Computed values

Within TASK, a Si vacancy near the SiO₂/Si₀.₇₅Ge₀.₂₅(001) interface (Si₀.₇₅Ge₀.₂₅ strained to Si) (in the Si₀.₇₅Ge₀.₂₅, 0.9 Å away from interface 1) (remark: one site in one model; one charge is only metastable; the defect moves or rebonds away from this site; includes a wider rearrangement of the stack; its rebonding leaves an atom further out short of a bond; the same calculation in HSE06 missed its lab check) is found to have a Fermi level position above the Si₀.₇₅Ge₀.₂₅ VBM where the stable charge state changes between -1 and -2 of 1.21 eV.
a Si vacancy with added 3 H near the interface of pseudomorphic Si0.75Ge0.25 on Si(001) (3.4 Å into the Si0.75Ge0.25 from interface 1) was studied in DFT-r2SCAN (remark: one site in one model; one charge is only metastable; the same calculation in HSE06 missed its lab check), where its Fermi level position above the Si₀.₇₅Ge₀.₂₅ VBM where the stable charge state changes between +1 and 0 equals -0.14 eV.